compound & symmetry & system & theory & remark & result \\
\hline
Si$_4$C$_3$Ge & P$\bar{4}$3m & at 3 GPa & DFT (PBEsol) & without LO-TO splitting & top optical phonon 664 cm-1 \\
Mg2Ge2P3As & C2 & - & WC & doubtful & mean electron mass 0.34 m_e \\
Sr2TiRuO6 & I4/m & - & PBEsol+DMFT & - & largest lasting moment of a d shell in the paramagnet 1.548 μB; largest instantaneous moment of a d shell 1.986 μB \\
BiSb$_3$P$_4$Se$_4$ & P1 & - & r2SCAN+D3(BJ) & - & lowest optical phonon at the zone centre (negative if imaginary) 29.02 cm⁻¹ \\
In$_2$GaTe$_2$Se & P$\bar{3}$m1 & +3% biaxial strain in the (11-20) plane & DFT (PBEsol) & doubtful & density of states within about 0.2 eV of the Fermi level 0.430 states/eV per atom \\
Zn$_4$S$_2$SeTe & Pm & +1.6% uniaxial strain along [100] & DFT (PBEsol) & - & lowest optical phonon at the zone centre (negative if imaginary) 47.18 cm⁻¹ \\
KGeBi & R3m & - & DFT (PBEsol) & - & energy of formation -0.2 eV/atom \\
LaTlO3 & P63/mmc & - & GAM & - & mean electron mass 0.39 m_e \\
MgZrIrMn & F-43m & - & hybrid DFT (HSE06) & without LO-TO splitting & top optical phonon 293 cm-1 \\
SnSiGe$_2$ & P$\bar{4}$m2 & - & SOGGA11 & - & calculated band gap 0.0 eV \\
SnHgTeSe & Cm & - & DFT (r2SCAN) & - & mean electron mass 0.36 m_e \\
K2CsSbO4 & I-4 & - & DFT (LDA) & - & lowest optical phonon at the zone centre (negative if imaginary) 39.76 cm⁻¹ \\